Calculations on W at the symmetric Σ5 (210)[001] tilt GB in Mo (bcc) (solute coverage 1.13 atoms/nm²) with PBEsol (remark: the same calculation in r2SCAN missed its lab check; the solute's site lies off the boundary plane) yield a most negative segregation energy among the sites, from the most stable site in bulk Mo (negative = attractive) of -0.01 eV.